Simulation summary

formula, space group, method, mean electron mass [m_e]
monoclinic C3H6IN3S2, "C2/c, monoclinic", r²SCAN+rVV10, 4.60
monoclinic C14H10O6U, "C2/m, monoclinic", r²SCAN+rVV10, 36.00
monoclinic C17H17ClN2O2, "Pc, monoclinic", r²SCAN+rVV10, 32.00
tetragonal NiCl2F2, "P4/mbm, tetragonal", r²SCAN+U+rVV10, 0.96
Ce2O2S, P-3m1, r2SCAN, 2.40
hexagonal Er3CuSnS7, "P63, hexagonal", r2SCAN, 0.68
C28H26N4O4, P-1, r²SCAN+rVV10, 5.90
rhombohedral CeNF, "R-3m, rhombohedral", r2SCAN, 22.00
rhombohedral TlSrSBr, "R3m, rhombohedral", r²SCAN+rVV10, 1.60
tetragonal Na2CaSbH, "P4/mmm, tetragonal", r2SCAN, 0.47
KNaSi2O5, P21/c, r2SCAN, 0.48
tetragonal Cs2SnICl3, "I4mm, tetragonal", r²SCAN+rVV10, 0.36
monoclinic RbTlHgBr4, "P21/m, monoclinic", r²SCAN+rVV10, 1.30
2H-CrSe2, -, r²SCAN+rVV10, 1.50
trigonal La6Ge3Se14, "P3, trigonal", r²SCAN+rVV10, 1.20
rhombohedral K2Sn(SH)6, "R-3, rhombohedral", r²SCAN+rVV10, 0.66
Rb2Cd(SeO3)2, R-3m, r2SCAN, 0.72
Cr2Ti3V(PO4)6, P1, r²SCAN+U, 38.00
monoclinic Ba2PbWO6, "C2/m, monoclinic", r2SCAN, 0.69
monoclinic C2H4LiO5P, "P21/c, monoclinic", r²SCAN+rVV10, 7.00
P21/c clinopyroxene LiScSi2O6, -, r2SCAN, 4.90
orthorhombic Mg2WO5, "Cmcm, orthorhombic", r2SCAN, 1.50
Cs3P7, P41, r²SCAN+rVV10, 1.50
monoclinic C11H15Cl2NO2, "P21, monoclinic", r²SCAN+rVV10, 7.20